1. Sr2RhAuN in P4/mmm: DFT-r2SCAN cell length a 5.375 Å, c-axis length 3.788 Å
2. Sc5Fe in C2/m, (100) surface, 10.2 Å film: DFT-PBEsol work function 3.14 eV
3. monoclinic Rb₃RhCl₅F in Cm: DFT-PBEsol V/N 31.6 Å^3/atom
4. trigonal Ag₅Ge₂O₆ in P-31m: DFT-r2SCAN cell length a 5.332 Å, c-axis length 6.578 Å
5. orthorhombic Pt₂Cu₅Zn in Pbam, neutral point defect Zn_Cu (site 3 of 3), 32-atom cell, chemical potentials of the pure elements: DFT-HSE06 (remark: doubtful: it includes the strain energy of another functional's geometry) E_f -0.60 eV
6. Heusler FeCo₂Ge in Fm-3m, point defect Ag_Fe, 1-in-8 replacement: PET-OMat-S (machine-learned potential) ΔE_sub 1.21 eV
7. GeCr2VSe6 in R3, neutral V vacancy, 40-atom cell, from the pure elements: OFR2 (remark: doubtful: it includes the strain energy of another functional's geometry) E_f 2.66 eV
8. In3GaPAs3 in P3m1, (11-20) surface, 10.5 Å film: DFT-r2SCAN electron affinity (EA) 3.98 eV
9. triclinic In₃Ga₅Se₄S₄ in P1, point defect As_S (site 2 of 4), 1-in-8 replacement: MACE-MPA-0 (machine-learned potential) (remark: doubtful: it includes the strain energy of another functional's geometry) ΔE_sub 1.38 eV
10. Ba2PtNi in R3m, (11-20) surface, 6.5 Å film: DFT-PBEsol ⟨d_NN⟩ 2.759 Å, height difference between the highest and lowest nuclei in the film 4.479 Å, shortest interatomic contact 2.386 Å
11. MnB in Cmcm, Co substituting for Mn, 1 in 12: DFT-r2SCAN cell length a 2.976 Å, cell length b 7.633 Å, c-axis length 2.938 Å, average bond length at the dopant site (7 nearest neighbors) 2.192 Å, relative change in volume per atom 0.013 %
12. A15 Fe (001) surface, 9.4 Å thick film: r2SCAN+rVV10 net magnetic moment μ 2.78 μB per atom
13. tetragonal Ba₂Ir₂SnSi in P4mm, point defect Ge_Sn, 1-in-4 replacement: DFT-HSE06 (remark: doubtful: it relaxed to a cell whose proportions differ from the given one's by over 8%) D(E) averaged from about 0.4 eV below to about 0.4 eV above E_F 0.499 states/eV per atom
14. orthorhombic PdGeS₃ in Cmc2₁, isolated sheet, 3-layer stack: r2SCAN+rVV10 (remark: doubtful: the cell may not be fully relaxed) calculated E_g^dir 1.194 eV
15. MAX-phase Cr₂GaN, point defect Ni_Cr, 1-in-16 replacement: DFT-PBEsol (remark: doubtful: the cells may be in different spin or electronic states, so their differences needn't come from the stated change) D(E) averaged from about 0.4 eV below to about 0.4 eV above E_F 0.795 states/eV per atom, spin polarisation in the vicinity of the Fermi level 10.91 %, total magnetic moment per cell 7.451 Bohr magnetons, maximum atom-resolved spin moment 1.260 Bohr magnetons
16. orthorhombic CsCoS₂ in Immm, point defect Cl_S (site 1 of 2), 1-in-16 replacement: DFT-PBEsol D(E) averaged from about 0.4 eV below to about 0.4 eV above E_F 0.758 states/eV per atom, spin polarisation in the vicinity of the Fermi level -12.93 %, total magnetic moment per cell 5.503 Bohr magnetons, maximum atom-resolved spin moment 1.202 Bohr magnetons